r²SCAN+rVV10 predicts that ErO2H2Cl [P21/m] (temperature: 300 K) has an upper cut-off frequency enclosing 50% of the integrated spectral thermal conductivity κ(ω) of 56 cm^-1 and an upper cut-off frequency enclosing 90% of the integrated spectral thermal conductivity κ(ω) of 160 cm^-1. r2SCAN gives Zn4SiS6 [Cc] an ε(0) of 10.1. r2SCAN predicts that ZnAu2F8 [P21/c] (at 300 K) has a phonon thermal conductivity (κph) of 1.3 W/mK, an isotopically pure κph of 1.3 W/mK, a κph with boundary scattering for 100 nm grains of 1.1 W/mK, a lattice thermal diffusivity of 0.53 mm²/s, a heat capacity at constant volume (Cv) of 2.48 MJ/(m³ K) and an anharmonic phonon linewidth as a percentage of phonon frequency (weighted by heat capacity) of 4.6. r2SCAN predicts that SnZnCu2S4 [P-42c] has a highest thickness-shear piezoelectric coupling K² of 0.7 %, a maximum clamped-film piezoelectric constant e31,f of 0.20 C m⁻² and a (e31,f²/ε)_max of 0.38 GPa. r2SCAN predicts that RuBiCaO6 [P-31c] has a 1D u_rms(Ca) at 0 K of 0.049 Å, a 1D u_rms(Bi) at 0 K of 0.030 Å, a 1D u_rms(Ru) at 0 K of 0.033 Å and a 1D u_rms(O) at 0 K of 0.057 Å. r²SCAN+U predicts that GeV2O6 [P-1] (temperature: 300 K) has a median group speed of heat-carrying modes in the direction of poorest heat conduction of 2.4 km/s and a median relaxation time of heat-carrying phonons along the lowest-κ direction of 7.7 ps. r²SCAN+U and HSE06 gives VKCs2F6 [R-3m] an ε(0) of 6.8. r²SCAN+rVV10 predicts that AgBaTeF [P4/nmm] has a constant-volume specific heat capacity at 298 K of 0.246 J/g·K. r²SCAN+U predicts that FeEuTeO6 [P-31c] (temperature: 300 K) has a median phonon mean free path for heat conduction of 21 nm, a median vg (heat carriers) of 2.8 km/s and a median relaxation time of heat-carrying phonons of 7.6 ps. r2SCAN gives PbB5O7F3 [Cmc21] a vibrational contribution to the free energy at 50 K of 112 meV/atom, a vibrational contribution to the free energy at 100 K of 111 meV/atom, a vibrational contribution to the free energy at 200 K of 103 meV/atom, a vibrational contribution to the free energy at 298 K of 90 meV/atom, a vibrational contribution to the free energy at 600 K of 24 meV/atom and a vibrational contribution to the free energy at 1000 K of -112 meV/atom. r2SCAN gives wadeite-type SnRb2Si3O9 (temperature: 600 K) a frequency at 50% cumulative lattice thermal conductivity for 100 nm grains of 59 cm^-1 and a frequency at 90% cumulative lattice thermal conductivity for 100 nm grains of 432 cm^-1. HSE06+SOC gives SnCdSbP [I212121] a relaxation-time-normalized electrical conductivity of the undoped crystal parallel to the c axis at 300 K of 0.0023 ×10¹⁸ per Ω m s, a relaxation-time-normalized electrical conductivity of the undoped crystal parallel to the c axis at 600 K of 0.11 ×10¹⁸ per Ω m s and a relaxation-time-normalized electrical conductivity of the undoped crystal parallel to the c axis at 900 K of 0.50 ×10¹⁸ per Ω m s. r²SCAN+U gives langasite Ba3Co3TeO14P2 a maximum phonon frequency of 1105 cm^-1, a highest Γ-point LO phonon wavenumber of 1091 cm^-1, an average phonon frequency ⟨ω⟩ of 388 cm^-1, a Debye temperature from the mean lattice vibrational frequency of 745 K, a largest phonon band gap of 230 cm^-1 and a zero-point energy correction of 72.2 meV/atom. r2SCAN predicts that FeCoAl12 [Amm2] has a superconducting energy gap of 0.032 meV, a London magnetic penetration depth of 66 nm, a ξ of 2200 nm, a Sommerfeld constant γ including the electron-phonon factor (1 + λ) of 15 mJ/(K² mol of formula units), a N_↑(EF) + N_↓(EF) of 0.33 per eV per atom and a ħω_p of 3.5 eV. r2SCAN predicts that Mg2SrP2 [P-3m1] has a 1D u_rms(Sr) at 298 K of 0.090 Å, a 1D u_rms(Mg) at 298 K of 0.091 Å and a 1D u_rms(P) at 298 K of 0.082 Å. r²SCAN+SOC predicts that electrons in CaAs [P-62m] (remark: The undoped crystal's own electrons and holes change the coefficient by 10 μV/K or more up to 10¹⁹ per cm³ at 300 K, up to 10²⁰ at 600 K and up to 10²⁰ at 900 K, and the second set's often at heavier doping and lower temperature too. Those values hang on the gap, and on giving electrons and holes the same relaxation time. r2SCAN can close a real gap. HSE06 gives these bands a gap of 0.27 eV) has a peak thermoelectric power factor per relaxation time at 300 K for a thermopower magnitude of 100 μV/K or more of 19 ×10¹⁰ W/(m K² s) and a peak thermoelectric power factor per relaxation time at 600 K for a thermopower magnitude of 100 μV/K or more of 54 ×10¹⁰ W/(m K² s).